Computed values

formula	symmetry	system	method	lattice parameter a [angstrom]	unit cell dimension b [angstrom]	lattice constant c [angstrom]	volumetric mass density [g cm⁻³]	mean nearest-neighbour (NN) spacing [angstrom]	shortest Te–neighbor distance in the first coordination shell [angstrom]
MgCdSTe	#25	ε_biax = -1.5% in the (001) plane	DFT (r2SCAN)	4.283	4.310	6.190	4.307	2.577	2.754